First-principles data

When an O atom (bonded to 1 In and 3 Ga at 1.89 to 2.16 Å) in amorphous oxide of In and Ga in the atomic ratio 3:1 (undefected host, quenched structure no. 5) is calculated with r2SCAN (remark: such values missed their lab check; a learned potential made the glass), the quadrupole coupling C_Q of ¹⁷O is 2.38 MHz and the field-gradient asymmetry η is 0.59.